Crystal  System  Method  Remark  Segregation energy from its most stable site in bulk Mo (negative if bound) (most stable site) [eV]
Ru at the Σ17 (530)[001] symmetric tilt grain boundary in bcc Mo  1.15 solute atoms per nm²  RPBE  the same calculation in r2SCAN missed its lab check  -1.02